At the RPBE//rev-vdW-DF2 level, the reaction 58 TiAl(s) + Ti(CH3CH(CH3)O)4(g) → 29 TiAl2(s) + 14 TiH2(s) + 12 TiC(s) + 4 TiO(s) (remark: this method missed its lab check, putting depositions too far uphill) shows a reaction energy (electronic) of -27.07 eV, a Gibbs free energy change at 200 °C for gaseous reactants and products each at 1 bar of -25.35 eV, a Gibbs free energy change at 300 °C for gaseous reactants and products each at 1 bar of -24.49 eV and a Gibbs free energy change at 400 °C for gaseous reactants and products each at 1 bar of -23.67 eV.
At the HSE06 on r2SCAN geometries level, a Ga atom (bonded to 5 O; 3.97 Å from the defect) at an O vacancy (charge 0; the missing O was bonded to 3 Ga; nearest metals Ga at 1.7 Å, Ga at 1.9 Å, Ga at 3.1 Å, Ga at 3.2 Å and Ga at 3.7 Å) in amorphous-phase Ga2O3 (remark: such values missed their lab check; a learned potential made the glass; includes a lasting rearrangement of the glass) shows a quadrupole interaction constant C_Q of the ⁷¹Ga nucleus of -21.0 MHz.
According to r2SCAN meta-GGA, Hf-site Si in monoclinic HfO2 (P21/c) (charge +1, C1 symmetry, atom: the defect's Si, with 5 O as neighbours) has an on-site force constant along the stiffest axis (all other atoms fixed) of 26.9 eV/Å², an intermediate principal value of the onsite force-constant tensor Φ_ii (all other atoms clamped) of 22.9 eV/Å² and a self-force constant along the softest principal axis with the rest of the lattice frozen of 19.7 eV/Å².
According to ωB97M(2)//PBE0-D3(BJ), gaseous TaI (remark: spin-orbit coupling is treated only roughly; a ground state's spin is unsure) has an energy of the quintet relative to the triplet of -5.5 kJ/mol and an E(BS singlet) − E(triplet) of 30.3 kJ/mol.
According to a collision-limit estimate on r2SCAN-D4//PBE0-D3(BJ) with Lindemann falloff, the gas-phase reaction BHI2 → BI2 + H (remark: not checked against measurements) has a log₁₀ k_ub (s⁻¹), upper bound at T = 300 °C and p(N2) = 100 Pa of -23.6.
According to ωB97M-V//ωB97X-D3(BJ), removal of one neutral fluorine atom from WF(NH2)⁺ in vacuum to leave W(NH2)⁺ (remark: not checked against measurements) has a dissociation energy at 0 K of 5.49 eV.
According to r2SCAN meta-GGA, a Zn atom (bonded to 4 O; 3.66 Å from the defect) at an O vacancy (charge +2; the missing O was bonded to 1 In and 2 Ga; nearest metals Ga at 2.4 Å, Zn at 2.7 Å, Ga at 2.7 Å, In at 2.8 Å and Zn at 2.8 Å) in InGaZnO4 quenched into the amorphous state at 3 K ps⁻¹ (remark: such values missed their lab check; a learned potential made the glass) has an electric quadrupole interaction constant C_Q(⁶⁷Zn) of 21.7 MHz and a η_Q of 0.23.
According to r2SCAN-D4//PBE0-D3(BJ), the gas-phase reaction InH2(NiPr2) → InH2 + NiPr2 (remark: not checked against measurements) has a bond dissociation enthalpy at 298 K of 236.9 kJ/mol.